DFT results

MgO (space group Fm-3m), interstitial Cl / r2SCAN meta-GGA (remark: the guest may have taken a host atom's site) / nearest-neighbour distance d_NN of Cl (neighbour: Mg), charge +1 2.32 Å